DFT results

| compound | symmetry | case | method | remark | result |
|---|---|---|---|---|---|
| MgAl2Te4 | I-4 | - | derived from AMSET without the carriers' screening of phonons (r²SCAN's bands fitted to HSE06's, with spin-orbit coupling), and from the phonons' Boltzmann equation (r²SCAN+rVV10) | - | peak dimensionless figure of merit for electron carriers at 300 K with the calculated phonon thermal conductivity κph 0.071 |
| tetragonal Au4RbSn4 | P42/nmc, #137 | - | r²SCAN+rVV10 | - | magnetization M 0.00 μB/atom |
| orthorhombic Hf3MoN6 | Cmc21, #36 | - | TASK | - | theoretical direct–fundamental bandgap difference (TASK) 0.23 eV |
| triclinic O4SbY | P-1, #2 | - | DFT (r2SCAN) | - | V/N 12.5 Å3/atom |
| tetragonal AlMgSn | I4/mmm, #139 | - | DFT (r2SCAN) | - | theoretical energy gap 0.00 eV |
| monoclinic HfOZr2 | C2/c, #15 | - | r²SCAN, from the Fermi surface | - | mean plasma frequency 2.01 eV |
| triclinic La2O7Pb4 | P-1, #2 | - | r²SCAN+rVV10 | - | formation energy from the elements -2.24 eV per atom |
| monoclinic O6Sc5 | C2/m, #12 | (131) face | DFT (r2SCAN) | - | work function Φ 2.23 eV |
| In5SnSb3Te | P1 | - | r²SCAN+rVV10 | - | MFP below which phonons contribute 50% of κ_lat at 300 K (r²SCAN, BTE) 160.4 nm; four-phonon contribution to the total scattering rate of heat-carrying phonons at 300 K (BTE, r2SCAN) 19.0 % |
| O4Sc2Zn spinel | - | - | DFT (r2SCAN) | - | r2SCAN-calculated ε_inf 4.15 |
| Hf3SnO8 | P2 | - | r²SCAN, at 300 K with vibrations | - | vibrationally corrected r²SCAN volume at 300 K 12.24 Å3/atom |
| double perovskite CaO6Sr2Te | - | (001) face | DFT (r2SCAN) | - | surface formation energy 1.24 J/m^2 |
| tetragonal Cd4MnTe5 | I-4, #82 | - | Boltzmann equation in r²SCAN | without scattering by spins | max/min LTC anisotropy at 300 K (DFT-r2SCAN + BTE) 1.06; lattice thermal conductivity along the least conductive direction at 300 K (BTE, r2SCAN) 4.74 W/(m K); direction-averaged lattice contribution to the thermal conductivity at 300 K from Boltzmann transport theory at the r2SCAN level 4.93 W/(m K); mean phonon thermal conductivity κph at 300 K and 50 nm grain size calculated with the r2SCAN functional 1.4 W/(m K) |
| orthorhombic BN2Ti4 | Cmcm, #63 | - | DFT (r2SCAN) | - | formation energy from the elements -1.44 eV per atom |
| stannite-type Cu2SiTe4Zn | - | - | Boltzmann equation in r²SCAN | - | coherence fraction κC/(κP + κC) at 300 K from r2SCAN BTE calculations 1.08 %; max/min LTC anisotropy at 300 K (DFT-r2SCAN + BTE) 1.25; lattice thermal conductivity along the least conductive direction at 300 K (BTE, r2SCAN) 7.13 W/(m K); average phonon linewidth-to-frequency ratio at 300 K from the Boltzmann transport equation with r2SCAN 1.03 %; r2SCAN direction-averaged lattice thermal conductivity κL at 300 K 8.34 W/(m K) |
| cubic MgNi6Y12 | Im-3, #204 | - | DFT (r2SCAN) | - | bulk modulus 50 GPa |